Calculated properties

DFT (LDA) predicts that a (001) slab of lanthanum aluminum germanide La8Al2Ge (C2/m) (6.7 Å film) (remark: doubtful: it includes the strain energy of another functional's geometry) has a surface energy per unit area of 0.93 J/m^2. DFT-PBEsol gives HfFe2Al (P4/mmm) a C13 of 131.5 GPa, a C33 of 268.0 GPa, a C44 of 100.5 GPa, a largest local spin magnetic moment μ_spin of 0.478 Bohr magnetons and a νH of 0.281. PET-OMat-S (machine-learned potential) predicts that the intermetallic Ag4Cu (001) surface (C2/c) (4.6 Å film) has a surface energy per unit area of 0.75 J/m^2. DFT-r2SCAN gives Ag2SnSTe2 (Cmc21) a strong-absorption onset (α = 10 μm⁻¹) of 1.014 eV, a reflectance at 589 nm of 28.25 %, a real refractive index (589 nm) of 2.777, a k (589 nm) of 1.102, a real refractive index (193 nm) of 1.722 and a k (193 nm) of 1.893.